Computed values

Zr2Ni2Ga (Immm) was studied in r²SCAN, where its absorption cross section per unit volume of a small sphere in water from 400 to 700 nm equals 17 μm²/μm³ and its absorption cross section per unit volume of a small sphere in water from 700 to 1350 nm equals 4.7 μm²/μm³.
Within r2SCAN+U, Ni3(PO4)2 (#2) is found to have an incompressibility of 99 GPa.
Ni2SbSe3 (#166) was studied in HSE06, where its computed energy gap equals 0.0 eV.
Within r2SCAN+U+rVV10, PbCu2MnCl8 (#2) is found to have an E_f of -1.0 eV atom⁻¹.
Within r2SCAN+rVV10, Ca3GaBi3 (#62) is found to have a density of states at the Fermi level of 0.041 per eV per atom.
Sc3VC3 (#63) was studied in r²SCAN, where its incompressibility equals 141 GPa.
HfTaNb4 (C2/m) was studied in r²SCAN, where its CIELAB lightness L* equals 76, its a* equals 5, its CIELAB yellow-blue coordinate b* equals 0.00 and its C*_ab equals 5.
Within r2SCAN+U, Na3CoPd3O8 (#12) is found to have an E_f of -1.1 eV atom⁻¹.
Within r2SCAN shifted to the HSE06 gap, Rb3Dy2HoO6 (C2/m) is found to have a refractive index at 589 nm normal to the ab plane of 1.81, a refractive index n along [100] at λ = 589 nm of 1.88 and a refractive index n along [010] at λ = 589 nm of 1.88.
Within r²SCAN, TiPd3Al2 (#123) is found to have a n(Ti 3d) per atom summed over filled states of 2.8, a centroid of the occupied Ti 3d PDOS (E_F = 0) of -1.72 eV, a n(Pd 4d) per atom summed over filled states of 9.3, a centroid of the occupied Pd 4d PDOS (E_F = 0) of -4.09 eV, a n(Al 3p) per atom summed over filled states of 2.2 and a centroid of the occupied Al 3p PDOS (E_F = 0) of -4.31 eV.
CaGa2 (#74) was studied in r²SCAN, where its orbital-resolved DOS at E_F for Ca 3d (eV⁻¹ per Ca atom) equals 0.24, its orbital-resolved DOS at E_F for Ga 4s (eV⁻¹ per Ga atom) equals 0.054 and its orbital-resolved DOS at E_F for Ga 4p (eV⁻¹ per Ga atom) equals 0.18.
Within r²SCAN, TiMoPt2 (#123) is found to have an orbital-resolved DOS at E_F for Ti 3d (eV⁻¹ per Ti atom) of 0.48, an orbital-resolved DOS at E_F for Mo 4d (eV⁻¹ per Mo atom) of 0.94 and an orbital-resolved DOS at E_F for Pt 5d (eV⁻¹ per Pt atom) of 0.20.
CrTa2Te6 (#12) was studied in r2SCAN+rVV10, where its density of states at the Fermi level equals 0.35 per eV per atom.
Ba3InAlGe2 (#44) was studied in r²SCAN, where its principal component of the electric field gradient at the indium site equals -6.14 ×10²¹ V/m², its electric field gradient asymmetry η at the indium nucleus equals 0.21, its magnitude of e²qQ/h at the In site equals 115 MHz, its highest ν_NQR(In) equals 19.0 MHz, its principal component of the electric field gradient at the aluminum site equals -0.38 ×10²¹ V/m² and its electric field gradient asymmetry η at the aluminum nucleus equals 0.81.
Within r²SCAN, ZnPt(CN)4 (#132) is found to have an E above hull of 225 meV/atom, a cohesive energy E_c of 5.58 eV atom⁻¹, a mass density of 3.14 g/cm^3 and a formation enthalpy with spin-orbit coupling of 0.097 eV atom⁻¹.
MgZr2Al2 (#127) was studied in r²SCAN, where its orbital-resolved DOS at E_F for Zr 4d (eV⁻¹ per Zr atom) equals 0.51 and its orbital-resolved DOS at E_F for Al 3p (eV⁻¹ per Al atom) equals 0.092.
Sn5As4Se (#12) was studied in r²SCAN, where its imaginary part of the dielectric constant due to interband transitions at 0.5 eV equals 65, its imaginary part of the dielectric constant due to interband transitions at 0.75 eV equals 16, its imaginary part of the dielectric constant due to interband transitions at 1 eV equals 7.2, its imaginary part of the dielectric constant due to interband transitions at 1.25 eV equals 6.4, its imaginary part of the dielectric constant due to interband transitions at 1.5 eV equals 14 and its imaginary part of the dielectric constant due to interband transitions at 2 eV equals 45.
Na3Cd2RuO6 (#12) was studied in r2SCAN shifted to the HSE06 gap, where its computed absorption onset relative to the band gap equals 0.00 eV, its photon energy hν at the 10 per micron onset of direct absorption equals 2.72 eV, its α at 589 nm (direct transitions only) equals 0.00 per μm and its ideal solar conversion efficiency of a 0.5 micron thick PV cell without phonon-assisted absorption equals 11.8 %.
ScGaAl (#71) was studied in r²SCAN, where its magnitude of e²qQ/h at the Ga site equals 16.7 MHz, its highest ν_NQR(Ga) equals 9.05 MHz, its principal component of the electric field gradient at the aluminum site equals 2.10 ×10²¹ V/m², its electric field gradient asymmetry η at the aluminum nucleus equals 0.32, its magnitude of e²qQ/h at the Al site equals 7.45 MHz and its highest ν_NQR(Al) equals 2.19 MHz.
Within r2SCAN+rVV10, CsAcSnS3 (#11) is found to have an electron effective mass along [010] of 0.20 m0, an electron effective mass at 9° from the a axis of 5.9 m0 and an electron effective mass along a direction 9° from the reciprocal axis c* of 13 m0.
Within r²SCAN, V5WRu2 (#139) is found to have a n(V 3d) per atom summed over filled states of 3.9, a centroid of the occupied V 3d PDOS (E_F = 0) of -2.10 eV, a n(W 5d) per atom summed over filled states of 5.1, a centroid of the occupied W 5d PDOS (E_F = 0) of -2.62 eV, a n(Ru 4d) per atom summed over filled states of 7.3 and a centroid of the occupied Ru 4d PDOS (E_F = 0) of -3.35 eV.
Within r²SCAN, Ni2RhZn (#139) is found to have a magnetic moment of 0.4 Bohr magnetons per atom.
ordered Mg0.5Cd0.5Te (#160) was studied in HSE06, where its computed min. direct gap equals 2.22 eV, its bandgap calculated with spin–orbit coupling (SOC) equals 1.92 eV and its computed lowest direct energy gap with spin–orbit effects equals 1.92 eV.
Within r2SCAN+rVV10, nitronium nitrate (N2O5) (P63/mmc) is found to have a B/G of 2.37, a v_l of 4.28 km/s, a transverse sound velocity of 2.23 km/s, an average sound velocity of 2.49 km/s, a characteristic Debye temperature Θ of 331 K and an amorphous limit of the lattice thermal conductivity of 0.97 W/m-K.
CaCuTeO5 (#15) was studied in r²SCAN, where its E(VB) − E(VB−1) in the spin channel of the valence-band maximum equals 0.00 eV.
Within r2SCAN shifted to the HSE06 gap, K2CuPt2O6 (#12) is found to have a photon energy hν at the 1 per micron onset of direct absorption of 3.44 eV, a computed absorption onset relative to the band gap of 0.04 eV, a photon energy hν at the 10 per micron onset of direct absorption of 4.32 eV, an α at 589 nm (direct transitions only) of 0.00 per μm and an ideal solar conversion efficiency of a 0.5 micron thick PV cell without phonon-assisted absorption of 0.3 %.
Gd3CCl3 (#214) was studied in r²SCAN, where its mean Gd Bader volume equals 17.8 Å^3, its mean C Bader volume equals 19.6 Å^3 and its mean Cl Bader volume equals 27.9 Å^3.
Within r2SCAN + spin-orbit coupling, τ-Ta2Co21B6 is found to have an orbital magnetic moment of tantalum with spins along the a axis of -0.009 μ_B.
CaLaIr2Al (#44) was studied in r²SCAN, where its n(La 5d) per atom summed over filled states equals 2.3, its centroid of the occupied La 5d PDOS (E_F = 0) equals -2.60 eV, its n(La 4f) per atom summed over filled states equals 0.2, its centroid of the occupied La 4f PDOS (E_F = 0) equals -1.90 eV, its n(Ir 5d) per atom summed over filled states equals 8.3 and its centroid of the occupied Ir 5d PDOS (E_F = 0) equals -2.40 eV.
Within r²SCAN, Cs3RbCd2F9 (#164) is found to have a magnetization of 0.039 T and a spin polarization at the Fermi level of -100 %.
Within r²SCAN, Hf3PtCu2 (#164) is found to have a bandgap calculated with spin–orbit coupling (SOC) of 0.00 eV.
Within r2SCAN shifted to the HSE06 gap, SrSnIrO6 (#163) is found to have a n(0) of 2.30, an electronic part of the relative permittivity (ε_el) of 5.31, a n(589 nm) of 2.92, a static electronic birefringence of 0.292, a birefringence at 589 nm of 0.965 and a photon energy hν at the 1 per micron onset of direct absorption of 2.05 eV.